DFT results

At the PBE0-D3(BJ)//ωB97X-D3(BJ) level, the reactant complex of the gas-phase ligand exchange Mo(CH2CHCH2)Cp(CO)2 + AlCl3 → Mo(CH2CHCH2)Cl(CO)2 + AlCpCl2 (singlet) (remark: not checked against measurements) shows a ΔH_298 with respect to the isolated reactants of -107.1 kJ/mol. According to PBE0-D3(BJ)//ωB97X-D3(BJ), the product complex of the gas-phase silylation Mo(CH2CHCH2)Cp(CO)2 + Si2H6 → Mo(SiH3)Cp(CO)2 + SiH3CH2CHCH2 (multiplicity = 1) (remark: not checked against measurements) has a ΔH_298 with respect to the isolated reactants of -42.6 kJ/mol. At the ωB97M-V//ωB97X-D3(BJ) level, an intermediate complex in the gas-phase oxidative addition reaction of RhCl3 with H2 yielding RhH2Cl3 (spin multiplicity 1, containing both the breaking and the forming bonds) (remark: not checked against measurements; a ground state's spin is unsure) shows a ΔH_298 with respect to the isolated reactants of -27.3 kJ/mol. According to r2SCAN-D4//ωB97X-D3(BJ), an intermediate formed when RhCl(PF3)2 undergoes gas-phase ligand exchange with BH3 to yield RhH(PF3)2 and BH2Cl (spin multiplicity 1, containing both the breaking and the forming bonds) (remark: not checked against measurements) has a ΔH_298 with respect to the isolated reactants of -177.1 kJ/mol.